| Formula | System | Functional | Remark | Thermodynamic threshold energy at 0 K [eV] |
|---|---|---|---|---|
| gas-phase dissociative electron attachment e⁻ + Ta(NMe2)2 → Ta(NMe2) + NMe2⁻ | - | r2SCAN-D4//ωB97X-D3(BJ) | not checked against measurements | 3.29 |
| gas-phase dissociative ionization e⁻ + SnMe(OMe)3 → SnMe(OMe)2 + OCH3⁺ (rearranged) + 2 e⁻ | - | r2SCAN-D4//ωB97X-D3(BJ) | not checked against measurements | 10.41 |
| reaction HONO(g) + e⁻ → N(OH)⁺(g) + O(g) + 2e⁻ | parent molecule: nitrous acid | r2SCAN-D4//ωB97X-D3(BJ) | - | 15.35 |
| reaction CF3SO3H(g) + e⁻ → CF2SO2OH⁺(g) + F(g) + 2e⁻ | parent molecule: trifluoromethanesulfonic acid | ωB97M-V//ωB97X-D3(BJ) | not checked against measurements | 14.16 |
| gas-phase dissociative ionization e⁻ + NbCl4(SMe) → NbCl4 + SMe⁺ + 2 e⁻ | - | PBE0-D3(BJ)//ωB97X-D3(BJ) | not checked against measurements | 11.17 |
| gas-phase dissociative ionization e⁻ + Y(MeCp) → Y⁺ + MeCp + 2 e⁻ | - | PBE0-D3(BJ)//ωB97X-D3(BJ) | not checked against measurements; a ground state's spin is unsure | 10.14 |
| gas-phase dissociative ionization e⁻ + Al(MeCp)Me2 → Al(MeCp)Me + CH3⁺ + 2 e⁻ | - | ωB97M-V//ωB97X-D3(BJ) | not checked against measurements | 13.13 |
| dissociative electron attachment to gas-phase GaF2I yielding I⁻ and GaF2 | - | ωB97M-V//ωB97X-D3(BJ) | not checked against measurements | -0.10 |
| gas-phase dissociative ionization e⁻ + MoCp(NH2)2 → Mo(NH2)2 + Cp⁺ + 2 e⁻ | - | ωB97M-V//ωB97X-D3(BJ) | not checked against measurements; a ground state's spin is unsure | 11.77 |
| ion-pair production in the gas phase (e + NHBr → NBr⁺ + H⁻ + e) | - | PBE0-D3(BJ)//ωB97X-D3(BJ) | not checked against measurements | 13.37 |
| gas-phase ion-pair formation e⁻ + ZnEt(tBu) → ZnEt⁻ + tBu⁺ + e⁻ | - | PBE0-D3(BJ)//ωB97X-D3(BJ) | not checked against measurements | 8.34 |
| gas-phase dissociative electron attachment e⁻ + YCl2(OiPr) → YCl(OiPr) + Cl⁻ | - | ωB97M-V//ωB97X-D3(BJ) | not checked against measurements | 1.78 |